| Compound | Space group | System | Method | Result |
|---|---|---|---|---|
| B2 CuZn | - | (111)-plane biaxial strain: -1.5% | WC | electronic density of states near the Fermi level (within about 0.2 eV) 0.240 states/eV per atom; mean Fermi velocity ⟨v<sub>F</sub>⟩ 13.07 10⁵ m/s; energy relative to the unstrained structure 5.580 meV atom⁻¹; half-trace of the in-plane stress tensor (compression negative) -4.646 GPa |
| TiV5 | Cmmm | - | HSE06 | electronic density of states near the Fermi level (within about 0.2 eV) 1.090 states/eV per atom |
| CuGa<sub>2</sub>Zr<sub>6</sub> | P-62m | - | revTPSS | electronic density of states near the Fermi level (within about 0.2 eV) 1.155 states/eV per atom |
| Au<sub>5</sub>Mo<sub>3</sub> | Pmm2 | - | PBEsol | electronic density of states near the Fermi level (within about 0.2 eV) 0.519 states/eV per atom |